- hcp Zn (P63/mmc), (0001) surface, 12.4 Å film: MS2 DOS within ~0.2 eV of EF 0.198 states/eV per atom
- MnP-type IrSi (Pnma), (001) surface, 6.3 Å film: DFT-LDA DOS within ~0.2 eV of EF 0.432 states/eV per atom
- hcp osmium, (10-10) surface, thickness t = 11.8 Å: rev-vdW-DF2 DOS within ~0.2 eV of EF 0.865 states/eV per atom
- Co, (10-10) film, about 11 Å thick: GGA-PBE DOS within ~0.2 eV of EF 0.952 states/eV per atom, near-EF spin polarization -68.96 %, largest atomic spin magnetic moment 1.803 μ_B
- CoPd (P-6m2), (11-20) surface, 9.3 Å film: GGA-PBEsol DOS within ~0.2 eV of EF 1.223 states/eV per atom, near-EF spin polarization -79.04 %, largest atomic spin magnetic moment 2.048 μ_B
- nickel monosilicide, (001)-oriented slab, ~9 Å thick, outermost Ni replaced by Ir: GGA-PBEsol DOS within ~0.2 eV of EF 0.415 states/eV per atom
- LiC6 (P6/mmm): MS2 DOS within ~0.2 eV of EF 0.151 states/eV per atom
- CuNi3 (I4/mmm, tetragonal), (100) surface, thickness t = 7.1 Å: GGA-PBE DOS within ~0.2 eV of EF 1.473 states/eV per atom, near-EF spin polarization -70.30 %, largest atomic spin magnetic moment 0.686 μ_B